Computed values

Within CHGNet 0.3.0 (machine-learned potential), Rh2Sn3Pb in No. 42 is found to have a mixing enthalpy with respect to I4/mcm RhSn2 and I4/mcm RhPb2 of -35.22 meV/atom.